1. Pca2₁ ZrO$_{2}$ with 6.25% Y on cation sites, compensated by vacancies on 1.56% of O sites, (001) film at -2% biaxial strain, one quasi-random Zr30Y2O63 cell, uniform polarization reversal through the tetragonal structure: HSE06 on r2SCAN+rVV10 geometries theoretical band gap (at the transition state) 5.15 eV
2. layered hexagonal (held flat) GaN with Zn on 25% of the cation sites and Nb on 12.5% of the cation sites, stress-free, one quasi-random Ga30Zn12Nb6N48 cell: r2SCAN+rVV10 (remark: the same calculation in HSE06 missed its lab check) theoretical band gap (counting any defect levels) 1.33 eV
3. wurtzite AlN with 16.7% Ga and 16.7% Lu on the cation sublattice, stress-free, one quasi-random Al32Ga8Lu8N48 cell: HSE06 (remark: this method missed its lab check) theoretical band gap (counting any defect levels) 4.38 eV
4. parallel bilayer of SnS2 on H-MoTe2 in AbA BcA stacking, sites lettered from the bottom, anions in capitals, strained to a common lattice: LDA (remark: not checked against measurements) theoretical band gap 0.40 eV
5. wurtzite Al$_{0.67}$Sc$_{0.33}$N alloyed with Gd at 2.08% of the cation sites, stress-free, one quasi-random Al31Sc16GdN48 cell, uniform polarization reversal through the layered hexagonal structure: HSE06 on r2SCAN+rVV10 geometries (remark: 4f levels left out) theoretical band gap (at the transition state) 2.73 eV
6. (010) 180° DW in polar Pca21-phase ZrO$_{2}$, with the tetragonal pattern reversed and the polar layers in register, which is locally Pbca, at -2% biaxial strain across the polar axis: r2SCAN+rVV10 (remark: not checked against measurements) theoretical band gap (of a single domain, on the supercell's k-mesh) 4.38 eV, theoretical band gap (with the walls, on the supercell's k-mesh) 4.35 eV, valence band edge relative to a single domain's 0.00 eV, conduction band edge relative to a single domain's -0.04 eV
7. wurtzite AlN with Gd on 33.3% of the cation sites, stress-free, one quasi-random Al32Gd16N48 cell: HSE06 on r2SCAN+rVV10 geometries (remark: this method missed its lab check; 4f levels left out) theoretical band gap (counting any defect levels) 3.68 eV
8. wurtzite Al0.67Sc0.33N with Ca on 2.08% of the cation sites and Ti on 2.08% of the cation sites, stress-free, one quasi-random Al30Sc16TiCaN48 cell: HSE06 (remark: this method missed its lab check) theoretical band gap (counting any defect levels) 4.36 eV
9. Ba-doped monoclinic Hf$_{0.5}$Zr$_{0.5}$O$_{2}$ (P21/c) with Ba on 9.38% of cation sites and charge-compensating vacancies on 4.69% of O sites, stress-free, one quasi-random Zr15Hf14Ba3O61 cell: LDA (remark: not checked against measurements) theoretical band gap (counting any defect levels) 3.59 eV
10. perovskite SrTiO$_{3}$:Ga,Ta (1 Ga_Ti + 1 Ta_Ti per 4 f.u.), lowest arrangement found, stress-free, space group P4: HSE06 on r2SCAN+rVV10 geometries (remark: not checked against measurements) theoretical band gap 3.39 eV
11. monoclinic (P21/c) Hf$_{0.5}$Zr$_{0.5}$O$_{2}$ with Y on 6.25% and Ga on 6.25% of cation sites and compensating vacancies on 3.12% of O sites, stress-free, one quasi-random Hf14Zr14Y2Ga2O62 cell: HSE06 on r2SCAN+rVV10 geometries (remark: not checked against measurements) theoretical band gap (counting any defect levels) 5.50 eV
12. a (001) superlattice of rutile TiO2 and SnO2, 3 and 1 cation planes in turn, stress-free, space group Imma: HSE06 on r2SCAN+rVV10 geometries (remark: not checked against measurements) theoretical band gap 3.51 eV